| crystal | space group | case | functional | remark | result |
|---|---|---|---|---|---|
| rhombohedral BiAlO3 | R3c | Te substitutional on Al, 1 in 8 | r2SCAN | - | net spin magnetization integrated over the cell 1 Bohr magnetons; maximum spin magnetic moment on a single atom 0.168 Bohr magnetons |
| NiSnF6 | R-3 | In substitutional on Sn, 1 in 4 | PBEsol | - | net spin magnetization integrated over the cell 9 Bohr magnetons; maximum spin magnetic moment on a single atom 1.831 Bohr magnetons |
| chalcopyrite CuBSe2 | I-42d | Fe substituting for Cu, 1 in 8 | OFR2 | - | net spin magnetization integrated over the cell 3 Bohr magnetons; maximum spin magnetic moment on a single atom 2.603 Bohr magnetons |
| scheelite-type barium tungstate | I4_1/a | Mn substitutional on W, 1 in 4 | r2SCAN+rVV10 | - | net spin magnetization integrated over the cell 1 Bohr magnetons; maximum spin magnetic moment on a single atom 0.810 Bohr magnetons |
| SiO2 (silica) | Ibam | Fe substitutional on Si (site 2 of 2), 1 in 12 | r2SCAN | - | net spin magnetization integrated over the cell 4 Bohr magnetons; maximum spin magnetic moment on a single atom 3.132 Bohr magnetons |
| ScNi5 | P6/mmm | Al substitutional on Ni (6-fold site), 3.33% Al | r2SCAN | doubtful | net spin magnetization integrated over the cell 9.142 Bohr magnetons |
| Zn2Si3O8 | C2/m | Ga substitutional on Zn, 1 in 6 | r2SCAN | - | net spin magnetization integrated over the cell 1 Bohr magnetons; maximum spin magnetic moment on a single atom 0.155 Bohr magnetons |
| In6AlAs6Sb | R3m | neutral As antisite on the In site (site 3 of 6), 42-atom cell | r2SCAN | - | net spin magnetization integrated over the cell 0.000 Bohr magnetons; maximum spin magnetic moment on a single atom 0.000 Bohr magnetons |
| gamma-lithium thiophosphate | - | Br substitutional on S (site 2 of 3), 1 in 16 | r2SCAN | - | net spin magnetization integrated over the cell 1 Bohr magnetons; maximum spin magnetic moment on a single atom 0.278 Bohr magnetons |
| Al5N3O3 | Pmm2 | P substituting for O (2-fold site), 1 in 12 | r2SCAN | - | net spin magnetization integrated over the cell 1 Bohr magnetons; maximum spin magnetic moment on a single atom 0.430 Bohr magnetons |
| AgCu2PS4 | Pmn2_1 | Te substitutional on Cu, 1 in 8 | SCAN+rVV10 | - | net spin magnetization integrated over the cell 1 Bohr magnetons; maximum spin magnetic moment on a single atom 0.255 Bohr magnetons |
| Cd2Zn2Se3Te | R3m | Cu substituting for Cd (site 1 of 2), 1 in 8 | HSE06 | doubtful | net spin magnetization integrated over the cell 0.000 Bohr magnetons; maximum spin magnetic moment on a single atom 0.133 Bohr magnetons |
| Ba3SrNb2O9 | P-3m1 | As substitutional on O (6-fold site), 1 in 18 | PBEsol | doubtful | net spin magnetization integrated over the cell 0.125 Bohr magnetons; maximum spin magnetic moment on a single atom 0.054 Bohr magnetons |
| CsRbHOCl | Cm | neutral H vacancy defect, 30-atom cell | r2SCAN | - | net spin magnetization integrated over the cell 1 Bohr magnetons; maximum spin magnetic moment on a single atom 0.939 Bohr magnetons |
| CsLaSTe | R3m | neutral Te vacancy defect, 28-atom cell | vdW-DF-C09 | doubtful: the moment doesn't fit the electron count, so bands are partly filled on this k-mesh | net spin magnetization integrated over the cell 1.547 Bohr magnetons; maximum spin magnetic moment on a single atom 0.299 Bohr magnetons |
| UCoO4 | Imma | Cr substituting for Co, 1 in 4 | PBEsol+SOC | - | net spin magnetization integrated over the cell 11.01 Bohr magnetons; maximum spin magnetic moment on a single atom 2.571 Bohr magnetons; maximum on-site orbital magnetic moment (absolute value) 0.193 Bohr magnetons |